When the (100) surface of TaTi8 (I4/mmm) (8.7 Å thick film) is calculated with PET-OMat-S (machine-learned potential), the surface energy γ is 1.73 J/m^2. When V6PdPtSi4 (Pm) is calculated with GGA-PBEsol, the formation energy is -0.48 eV per atom. We ran GGA-PBEsol on a sulfur-for-nitrogen substitution (S_N) (site 3 of 4) in Nb4Ta3C3N4 (P3m1) (with 8.33% sulfur) and found that its density of states N(E) averaged over approximately E_F ± 0.4 eV is 0.420 states/eV per atom. When Sn2ZnBa (C2/c) is calculated with r²SCAN (remark: doubtful), the density of states N(E) averaged over approximately E_F ± 0.4 eV is 0.270 states/eV per atom.